Computed values

Formula & Case & Theory & Remark & Nuclear quadrupole coupling constant C_Q of ⁷¹Ga [MHz] \\
\hline
amorphous InGaZnO4 (cooled at 3 K/ps) & Ga atom (bonded to 5 O at 1.84 to 2.12 Å), defect-free, quenched sample 1 & LAK on r2SCAN geometries & such values missed their lab check; a learned potential made the glass & -13.2 \\